{"compound": "NbAg₄", "space_group": "R3̄m", "method": "r²SCAN", "density of states N(E) averaged over approximately E_F ± 0.2 eV [states/eV per atom]": 0.493}
{"compound": "GePt2S4Se2", "space_group": "P3m1", "method": "LDA (VWN)", "density of states N(E) averaged over approximately E_F ± 0.2 eV [states/eV per atom]": 0.182}
{"compound": "Nb₆NiBi₂", "space_group": "P6̄2m", "system": "on the lattice of Mn6NiBi2", "method": "r²SCAN", "density of states N(E) averaged over approximately E_F ± 0.2 eV [states/eV per atom]": 0.805}
{"compound": "V₇Mo₂", "space_group": "C2/m", "system": "at 2 GPa", "method": "MS0", "density of states N(E) averaged over approximately E_F ± 0.2 eV [states/eV per atom]": 1.365}
{"compound": "TaRuNiSi₃", "space_group": "R3m", "method": "GGA-PBEsol", "density of states N(E) averaged over approximately E_F ± 0.2 eV [states/eV per atom]": 0.390}
{"compound": "Nb₅Ir₄Pd", "space_group": "P4/mmm", "method": "MS0", "density of states N(E) averaged over approximately E_F ± 0.2 eV [states/eV per atom]": 0.785}
{"compound": "Pt5Au", "space_group": "P4/mmm", "method": "GGA-PBEsol", "density of states N(E) averaged over approximately E_F ± 0.2 eV [states/eV per atom]": 1.468, "G_H [GPa]": 58.25, "E_Hill [GPa]": 162.7, "elastic constant C11 [GPa]": 363.6, "elastic constant C12 [GPa]": 203.3, "elastic constant C13 [GPa]": 230.6}
{"compound": "Ba₃SrAu₂O", "space_group": "C2/m", "system": "+1% uniaxial strain along [010], other dimensions held", "method": "r²SCAN", "density of states N(E) averaged over approximately E_F ± 0.2 eV [states/eV per atom]": 0.745, "energy difference ΔE with respect to the unstrained lattice [meV per atom]": 0.274, "uniaxial stress (tension positive) [GPa]": 0.472}
{"compound": "Ir₅CuAl₄", "space_group": "P4/mmm", "method": "LDA", "density of states N(E) averaged over approximately E_F ± 0.2 eV [states/eV per atom]": 0.276}
{"compound": "Co₄LiGaGe₂", "space_group": "P4/mmm", "method": "GGA-PBEsol", "density of states N(E) averaged over approximately E_F ± 0.2 eV [states/eV per atom]": 0.633}
{"compound": "Ce₂Pt₄ZnSn₃", "space_group": "P4̄m2", "method": "HSE06", "density of states N(E) averaged over approximately E_F ± 0.2 eV [states/eV per atom]": 0.401, "spin polarisation in the vicinity of the Fermi level [%]": -1.25, "largest on-site spin moment [μB]": 0.994}
{"compound": "Cr₇Pb", "space_group": "I4/mmm", "method": "r²SCAN", "remark": "doubtful: it relaxed to a cell whose proportions differ from the given one's by over 8%", "density of states N(E) averaged over approximately E_F ± 0.2 eV [states/eV per atom]": 0.377, "spin polarisation in the vicinity of the Fermi level [%]": 61.01, "G_H [GPa]": 62.53, "E_Hill [GPa]": 151.8, "elastic constant C11 [GPa]": 176.2, "elastic constant C12 [GPa]": 43.68}